- AgSi2Sb2As [Cc]: PET-OMat-S (machine-learned potential) energy of formation 0.2 eV/atom
- Ta2MnPt9 [P4/mmm]: AM05 (remark: doubtful: it includes the strain energy of another functional's geometry) energy of formation -0.6 eV/atom
- As2 Ni1 Sr1 Ta1 [No. 119]: DFT (r2SCAN) energy of formation -0.7 eV/atom
- As1 Hg1 P1 [No. 24]: PBEsol+D3 (remark: doubtful: it includes the strain energy of another functional's geometry) energy of formation 0.1 eV/atom